DFT results

According to PBEsol, a substitutional Sn impurity at the Cu site in tetragonal CaCuO₂ (space group P4/mmm) (12.5% Sn) has a density of states N(E) averaged over approximately EF ± 0.4 eV of 0.119 states/eV per atom.

At the r2SCAN+rVV10 level, monoclinic SrMnGa₂Ge (space group P2/m) shows a density of states N(E) averaged over approximately EF ± 0.4 eV of 0.405 states/eV per atom, a spin polarisation in the vicinity of the Fermi level of 16.16 % and a highest spin magnetic moment among all atomic sites of 2.201 μ_B.

According to SG4, a neutral Nb-on-Ta antisite defect in trigonal TaNb₂W₃C₃ (space group P3m1) (36-atom cell) has a density of states N(E) averaged over approximately EF ± 0.4 eV of 0.365 states/eV per atom.

At the r2SCAN+rVV10 level, a substitutional Sn impurity at the Al site in orthorhombic Pt₂Al (space group Pnma) (1 in 8) shows a density of states N(E) averaged over approximately EF ± 0.4 eV of 0.336 states/eV per atom.